pair of neutral Mg and Bi atoms in vacuum, zero of energy at infinitely separated atoms, lowest electronic state obtained
functional: scalar-relativistic LDA
remark: not checked against measurements; lacks spin-orbit coupling, which matters here
energy relative to the separated atoms at R = 1 Å: 129.1 eV
energy relative to the separated atoms at R = 1.1 Å: 83.70 eV
energy relative to the separated atoms at R = 1.2 Å: 55.48 eV
energy relative to the separated atoms at R = 1.3 Å: 37.53 eV
energy relative to the separated atoms at R = 1.4 Å: 25.76 eV
energy relative to the separated atoms at R = 1.5 Å: 17.69 eV

an isolated pair of neutral Sc and Ti atoms, lowest electronic state found, relative to the separate atoms
functional: scalar-relativistic MP2
remark: not checked against measurements
energy relative to the separated atoms at R = 0.3 Å: 3653.8 eV
energy relative to the separated atoms at R = 0.35 Å: 2472.1 eV
energy relative to the separated atoms at R = 0.4 Å: 1722.7 eV
energy relative to the separated atoms at R = 0.45 Å: 1240.6 eV
energy relative to the separated atoms at R = 0.5 Å: 922.5 eV
energy relative to the separated atoms at R = 0.6 Å: 538.7 eV

an isolated pair of neutral In and La atoms, lowest electronic state found, relative to the separate atoms
functional: scalar-relativistic ωB97M-V
remark: not checked against measurements
energy relative to the separated atoms at R = 2.4 Å: 0.355 eV
energy relative to the separated atoms at R = 2.6 Å: -0.518 eV
energy relative to the separated atoms at R = 2.8 Å: -1.005 eV

pair of neutral B and Ta atoms in vacuum, zero of energy at infinitely separated atoms, lowest electronic state obtained
functional: scalar-relativistic CCSD(T)
remark: not checked against measurements; lacks spin-orbit coupling, which matters here; less sure, as one determinant describes the pair poorly
energy relative to the separated atoms at R = 1.3 Å: 7.428 eV
energy relative to the separated atoms at R = 1.4 Å: 3.251 eV